| Formula | Case | Functional | Remark | Result |
|---|---|---|---|---|
| Al on Si's site near the interface of SiO2 on the polar faces of Al0.25Ga0.75N | 3.8 Å into the amorphous SiO2 from interface 2, the N face, (000-1), of Al0.25Ga0.75N against SiO2, at a site bonded to 4 O | TASK | one site in one model; one charge is only metastable; the same calculation in HSE06 missed its lab check | thermodynamic charge-state transition energy (0/-1) from the valence band top of Al<sub>0.25</sub>Ga<sub>0.75</sub>N -0.05 eV |
| N on O's site near the interface of Al2O3 on Al0.25Ga0.75N(0001) | 4.7 Å into the amorphous Al2O3 from interface 1, the Ga face, (0001), of Al0.25Ga0.75N against Al2O3, at a site bonded to 3 Al | HISS | one site in one model; a metastable level in HSE06; includes a wider rearrangement of the stack; the same calculation in HSE06 missed its lab check | thermodynamic charge-state transition energy (+2/+1) from the valence band top of Al<sub>0.25</sub>Ga<sub>0.75</sub>N 1.98 eV; thermodynamic charge-state transition energy (+1/0) from the valence band top of Al<sub>0.25</sub>Ga<sub>0.75</sub>N 0.89 eV |
| N vacancy near the interface of Si<sub>3</sub>N<sub>4</sub> on polar Al<sub>0.25</sub>Ga<sub>0.75</sub>N surfaces | Al<sub>0.25</sub>Ga<sub>0.75</sub>N(0001) metal face/a-Si<sub>3</sub>N<sub>4</sub> interface 1, 1.2 Å into the Si<sub>3</sub>N<sub>4</sub> | DFT (r2SCAN) | one site in one model; the same calculation in HSE06 missed its lab check | thermodynamic charge-state transition energy (+1/0) from the valence band top of Al<sub>0.25</sub>Ga<sub>0.75</sub>N 2.34 eV; thermodynamic charge-state transition energy (0/-1) from the valence band top of Al<sub>0.25</sub>Ga<sub>0.75</sub>N 2.56 eV |